First-principles data

compound & symmetry & method & result \\
\hline
C$_{3}$Br$_{6}$ & No. 2 & r2SCAN+D3(BJ) & calculated smallest direct gap 2.589 eV \\
YAuZn$_{2}$Ge & No. 107 & PET-OMat-S (machine-learned potential) & bulk modulus B 85 GPa \\